Calculated properties

Q: What does PBE+D3(BJ) give for a 2D slab of ScSbSTe$_2$ (R3m, rhombohedral) (2 layers)?
A: The total DOS at the Fermi energy is 0.248 states/eV per atom.

Task: estimate the GGA-PBEsol result for a (110)-oriented B2 ScMg surface (12.6 Å film).
Answer: total DOS at the Fermi energy 1.326 states/eV per atom

Q: What does r²SCAN give for SbGaSe$_2$Te (R3m, rhombohedral)?
A: The total DOS at the Fermi energy is 0.113 states/eV per atom.

Q: What does DFT-LDA give for Co3Se4 (C2/m)?
A: The total DOS at the Fermi energy is 0.864 states/eV per atom, the near-E$_F$ spin polarization is -9.15 % and the highest spin magnetic moment among all atomic sites is 0.118 μB.

Task: estimate the r²SCAN result for a (010)-oriented film of NiPtGeSi (about 12 Å thick, with Ru for the outermost Pt).
Answer: total DOS at the Fermi energy 0.396 states/eV per atom

Q: What does r²SCAN give for the (010) surface of PtNiSi2 (Pmc21) (5.9 Å film) (remark: doubtful)?
A: The total DOS at the Fermi energy is 0.864 states/eV per atom.